DFT results

formula  symmetry  case  theory  result
emplectite CuBiS2  -  uniaxially strained by -1.6% along [001]  PET-OMat-S+D3(BJ) (machine-learned potential)  energy relative to the unstrained cell 0.948 meV/atom; uniaxial stress, positive in tension -0.903 GPa
MnRuNiAl  F-43m  +0.75% uniaxial strain along [001]  SevenNet-0 (machine-learned potential)  energy relative to the unstrained cell 0.141 meV/atom; uniaxial stress, positive in tension 0.472 GPa
Mg2CdZn2O5  R-3m  +1.5% uniaxial strain along [1-100]  GGA-PBEsol  energy relative to the unstrained cell 1.365 meV/atom; uniaxial stress, positive in tension 2.983 GPa
Ba3In2O6  No. 139  +2% [110] uniaxial strain, lateral dimensions fixed  MACE-MPA-0 (machine-learned potential)  energy relative to the unstrained cell 3.629 meV/atom; uniaxial stress, positive in tension 3.139 GPa
KIrS2  R3m  +1.5% uniaxial strain along [0001]  PBEsol+SOC  energy relative to the unstrained cell 1.131 meV/atom; uniaxial stress, positive in tension 1.213 GPa
Pb6CdSTe6  No. 160  (0001)-plane biaxial strain: -1.5%  r2SCAN meta-GGA  energy relative to the unstrained cell 3.119 meV/atom; mean in-plane stress, positive in tension -1.037 GPa
GeSi2  No. 164  (0001)-plane biaxial strain: +1.5%  PET-OMat-S (machine-learned potential)  energy relative to the unstrained cell 5.428 meV/atom; mean in-plane stress, positive in tension 2.659 GPa
beta-indium monoselenide  -  +1% [11-20] uniaxial strain, lateral dimensions fixed  r²SCAN+D3(BJ)  energy relative to the unstrained cell 0.632 meV/atom; uniaxial stress, positive in tension 0.681 GPa
Mn2Ge  No. 194  (0001)-plane biaxial strain: +0.5%  SevenNet-0 (machine-learned potential)  energy relative to the unstrained cell 0.486 meV/atom; mean in-plane stress, positive in tension 1.194 GPa
Ba3Ti2O7  No. 42  -2.25% [010] uniaxial strain, lateral dimensions fixed  SevenNet-0 (machine-learned potential)  energy relative to the unstrained cell 4.583 meV/atom; uniaxial stress, positive in tension -4.631 GPa
Rh4Sn3Pb5  No. 215  uniaxially strained by +2.4% along [110]  GGA-PBEsol  energy relative to the unstrained cell 1.774 meV/atom; uniaxial stress, positive in tension 1.317 GPa
GeSi5  No. 44  uniaxially strained by +2% along [001]  GGA-PBEsol  energy relative to the unstrained cell 3.004 meV/atom; uniaxial stress, positive in tension 2.403 GPa
Ti3NiPd2Ge3  No. 38  uniaxially strained by +4.5% along [100]  MACE-MPA-0 (machine-learned potential)  energy relative to the unstrained cell 11.19 meV/atom; uniaxial stress, positive in tension 5.479 GPa
InAl3Ga2N6  No. 8  (001)-plane biaxial strain: -3%  r2SCAN meta-GGA  energy relative to the unstrained cell 29.51 meV/atom; mean in-plane stress, positive in tension -14.39 GPa
ilmenite magnesium titanate  -  (11-20)-plane biaxial strain: +3%  r2SCAN meta-GGA  energy relative to the unstrained cell 17.38 meV/atom; mean in-plane stress, positive in tension 8.672 GPa
Ba2SrH3O3Br3  No. 146  uniaxially strained by -1% along [11-20]  SevenNet-l3i5 (machine-learned potential)  energy relative to the unstrained cell 0.224 meV/atom; uniaxial stress, positive in tension -0.320 GPa
TiSi3C4  No. 156  uniaxially strained by +0.8% along [0001]  GGA-PBEsol  energy relative to the unstrained cell 0.901 meV/atom; uniaxial stress, positive in tension 3.362 GPa
In5SnSb3Te  No. 1  uniaxially strained by -3.6% along [010]  r2SCAN meta-GGA  energy relative to the unstrained cell 7.538 meV/atom; uniaxial stress, positive in tension -1.874 GPa
Ta3WCo2  No. 42  biaxially strained by +1.5% in the (001) plane, cell otherwise fixed  MACE-MPA-0 (machine-learned potential)  energy relative to the unstrained cell 11.47 meV/atom; mean in-plane stress, positive in tension 7.833 GPa
Fe2PtPd  No. 123  (001)-plane biaxial strain: +0.8%  EAM (force field)  energy relative to the unstrained cell 0.513 meV/atom; mean in-plane stress, positive in tension 0.735 GPa
Hg3Zn5S5Se3  P3m1  -2.4% biaxial strain in the (0001) plane  r2SCAN meta-GGA  energy relative to the unstrained cell 9.241 meV/atom; mean in-plane stress, positive in tension -2.725 GPa
ilmenite sodium niobate  -  (0001)-plane biaxial strain: -1%  r2SCAN meta-GGA  energy relative to the unstrained cell 2.392 meV/atom; mean in-plane stress, positive in tension -3.028 GPa
MgZn2O3  No. 119  (001)-plane biaxial strain: -2%  PBEsol+U  energy relative to the unstrained cell 3.478 meV/atom; mean in-plane stress, positive in tension -2.393 GPa
NaGaAs  No. 12  +2.25% shear, axes [001] and [010]  rSCAN  energy relative to the unstrained cell 0.508 meV/atom; shear stress 0.310 GPa
GaBAs2  No. 160  (10-10)-plane biaxial strain: -0.5%  r2SCAN meta-GGA  energy relative to the unstrained cell 0.639 meV/atom; mean in-plane stress, positive in tension -1.141 GPa
ordered In0.75Al0.25As  No. 160  uniaxially strained by +2.4% along [11-20]  DFT-LDA  energy relative to the unstrained cell 3.665 meV/atom; uniaxial stress, positive in tension 1.878 GPa
Be4SO3  No. 38  (001)-plane biaxial strain: +2%  r²SCAN+D3(BJ)  energy relative to the unstrained cell 7.323 meV/atom; mean in-plane stress, positive in tension 6.513 GPa
In7P2As2Sb3  R3m  +2.4% uniaxial strain along [0001], other dimensions held  HSE06 hybrid DFT  energy relative to the unstrained cell 5.418 meV/atom; uniaxial stress, positive in tension 2.245 GPa
NaTaOCl4  C2  -2.4% biaxial strain in the (100) plane  rVV10  energy relative to the unstrained cell 12.78 meV/atom; mean in-plane stress, positive in tension -4.141 GPa
Ca2SnSe2S  No. 44  (001)-plane biaxial strain: +0.75%  MACE-MPA-0 (machine-learned potential)  energy relative to the unstrained cell 0.814 meV/atom; mean in-plane stress, positive in tension 0.651 GPa
LiCa2PSe  No. 123  (001)-plane biaxial strain: -4.5%  r2SCAN meta-GGA  energy relative to the unstrained cell 49.10 meV/atom; mean in-plane stress, positive in tension -7.375 GPa
wurtzite cadmium selenide  -  (11-20)-plane biaxial strain: -1.5%  vdW-DF2  energy relative to the unstrained cell 2.703 meV/atom; mean in-plane stress, positive in tension -0.792 GPa